First-principles data

When NbMgLa2O6 (P2_1/c) is calculated with HSE06, the magnitude of the largest Nb magnetic moment within atomic spheres is 0.42 μB.